Crystal  Symmetry  Case  Functional  Remark  Result  observed
Bi3SbTe6  -  neutral Te vacancy (site 1 of 6) in a sheet, supercell size: 20 atoms  DFT-PBE  -  thickness excluding van der Waals radii 7.531 angstrom; average outward movement of the atoms coordinating the defect site -0.061 angstrom; maximum change in position of a host atom 0.223 angstrom  -
MnP-type nickel germanide(001)  -  8.6 Å thin film  DFT-PBEsol  -  mean NN distance 2.333 angstrom; distance between the top and bottom atomic planes of the slab 7.454 angstrom; shortest interatomic distance 2.323 angstrom  -
Sn2GeN4  I-42d  -  DFT-PBEsol  doubtful  direction-averaged hole mass mh (harmonic mean) 1.511 m_0  -
Li2CdZnP2  R3m  (11-20) surface, 6.3 Å film  DFT-PBEsol  -  electron affinity (EA) 3.54 eV  -
Fe-Ni compound FeNi  R-3m  (11-20) face, 5.0 Å thin film  DFT (LDA)  -  N(E) within ~0.2 eV of EF 1.118 states/eV per atom; spin polarization P close to the Fermi level -67.04 %; highest spin magnetic moment among all atomic sites 3.127 μ_B  -
TiMoN2O2  C2/m  (001) surface, 18.9 Å film  DFT-PBEsol  -  E_surf 0.77 J/m²  -
Li2Ag2Cl3Br  R3m  -  DFT-PBEsol  -  lowest ω_opt(Γ) (< 0 if imaginary) 35.52 cm^-1  -
Y2AuCuSb4 (yttrium gold copper antimonide)  P-4m2  neutral antisite Au on the Sb sublattice (site 3 of 3), 32-atom supercell, referenced to the pure elements  PET-OMat-S (machine-learned potential)  -  E_f 0.36 eV  -
hcp aluminum(10-10)  P63/mmc  9.8 Å thin film  DFT-PBEsol  -  E_surf 0.96 J/m²  Al (Fm-3m): mean surface energy = 0.98 J/m² (solid-vapor surface)
Al3P2As  P3m1  (11-20) surface, 5.9 Å film  DFT (LDA)  -  electron affinity (EA) 5.37 eV  -
SrAlGe (strontium aluminum germanide)  P-6m2  (11-20) face, 10.7 Å thin film  DFT-PBEsol  -  vacuum work function 3.79 eV  -
Th-Ir-Ga compound ThIrGa  P31m  Cu-on-Ir substitution (next to 3 Ga and 6 Th), sublattice concentration 1/9  r2SCAN+SOC  -  N(E) within ~0.4 eV of EF 0.571 states/eV per atom  -
Ni-Ru-Al compound NiRu3Al4  Im-3m  Pd-on-Ni substitution, sublattice concentration 1/4  DFT (LDA)  doubtful  N(E) within ~0.4 eV of EF 0.526 states/eV per atom  -
antifluorite magnesium germanide  Fm-3m  Cu-on-Mg substitution, sublattice concentration 1/32  PET-OMat-S (machine-learned potential)  -  energy of substitution 0.87 eV  -
GeSi4C4Sn  P3m1  neutral C vacancy (site 3 of 4), 30-atom cell, from the pure elements  PET-OMat-S (machine-learned potential)  -  E_f 3.30 eV  -
SnGe4Si  P3m1  Al-on-Si substitution, sublattice concentration 1/4  DFT-PBE  -  unit-cell edge length a 4.145 angstrom; lattice parameter c 10.23 angstrom; mean dopant–neighbour distance over the 4 closest atoms 2.507 angstrom; relative change in volume per atom 0.398 %  -
HfMoSe3Te  P3m1  neutral antisite Se on the Hf sublattice, 24-atom supercell, referenced to the pure elements  SCAN  doubtful: it includes the strain energy of another functional's geometry  E_f 3.03 eV  -
Sn2Si3C2Ge3  Cm  neutral Sn-on-Ge antisite (next to 3 Si), 30-atom cell  DFT (LDA)  -  average outward movement of the atoms coordinating the defect site 0.151 angstrom; maximum change in position of a host atom 0.151 angstrom  -
L11 NiCu  R-3m  (10-10) surface, 5.0 Å film  DFT-PBEsol  -  vacuum work function 4.87 eV  -
epsilon-dititanium nitride(100)  -  7.4 Å thin film  DFT-PBE  -  mean NN distance 2.044 angstrom; distance between the top and bottom atomic planes of the slab 6.349 angstrom; shortest interatomic distance 1.976 angstrom  -
YSc7N8 (yttrium scandium nitride)  C2/m  -  AM05  -  N(E) within ~0.4 eV of EF 0.042 states/eV per atom  -
FeB-type TiSi  Pnma  (010) surface, 3.6 Å film  WC  -  DOS at EF 0.668 states/eV per atom  -
Cd5STe4  Cm  -  PET-MAD-S 1.6 (machine-learned potential)  -  volume 33.1 A^3/atom  -
antimony trisulfide (Sb2S3)  R-3m  Cl-on-S substitution (3-fold site), sublattice concentration 1/21  rev-vdW-DF2  -  energy of substitution -0.16 eV  -
Hf2Se3Te  P21/m  neutral interstitial O, 24-atom supercell, referenced to the pure elements  PBE+D3(BJ)  -  E_f -2.19 eV  -
gallium-I(100)  -  6.8 Å thin film  DFT-PBEsol  -  mean NN distance 2.561 angstrom; distance between the top and bottom atomic planes of the slab 4.412 angstrom; shortest interatomic distance 2.548 angstrom  -
SnGe (tin germanide)  R-3m  neutral Ge vacancy, supercell size: 28 atoms  DFT-PBE  -  N(E) within ~0.4 eV of EF 0.290 states/eV per atom  -
lonsdaleite (carbon)  P63/mmc  (10-10) face, H-terminated 4.4 Å slab  DFT-r2SCAN  -  calculated energy gap 3.05 eV  bulk C (adamantine): band gap = 5.6 eV (300 K)
Ti4CN3(010)  C2/m  6.0 Å thin film  DFT (LDA)  doubtful  N(E) within ~0.2 eV of EF 0.508 states/eV per atom  -
Ga3AsSb2  P3m1  -  LAK  doubtful  N(E) within ~0.4 eV of EF 0.027 states/eV per atom  -
Si4Ge3C  P-43m  As-on-Ge substitution, sublattice concentration 1/12  GFN1-xTB (tight binding)  -  N(E) within ~0.4 eV of EF 0.118 states/eV per atom  -
Sn2GeSe6  R-3  isolated sheet, 1-layer  PBE+D3(BJ)  -  IP 5.81 eV  -